1. VW (100) (P4/nmm, #129), thickness t = 9.2 Å: r²SCAN+SOC (remark: doubtful: it includes the strain energy of another functional's geometry) specific surface energy 3.7 J/m2
2. V5MoMn4 (101) (P4/mmm, #123), thickness t = 5.6 Å: DFT (r2SCAN) specific surface energy 3.6 J/m2
3. alpha-iron disilicide, Ru_Si, 1 out of 16: DFT (LDA) N(E) within ~0.4 eV of EF 0.477 states/eV per atom
4. NaAg2Cl3 (I4/mmm, #139), Br_Cl (next to 5 Ag and 1 Na), 1 out of 15: DFT (r2SCAN) calculated largest spacing between adjacent energy levels near the Fermi level 1.858 eV, calculated occupied-unoccupied gap 1.858 eV
5. Zr4AuAs (P4/mcc), (101) surface, 4.2 Å film: hybrid DFT (HSE06) E_vac − EF 3.6 eV
6. Ca6PtO8 (Fm-3m, #225), neutral Li_i, 30-atom supercell: MS0 net spin magnetization integrated over the cell 1 Bohr magnetons, maximum local spin moment 0.488 Bohr magnetons, median optical transition energy 7.732 eV
7. FeCuO (110) (P4/nmm, #129), thickness t = 8.0 Å: hybrid DFT (HSE06) (remark: not the ground state) magnetization M 1.3 μ_B/atom
8. ordered Hf0.5Ti0.5Te2 (P-3m1, #164), neutral V_Hf, 36-atom cell, μi = μi(pure element): SevenNet-0 (machine-learned potential) (remark: doubtful: it includes the strain energy of another functional's geometry) formation enthalpy 3.0 eV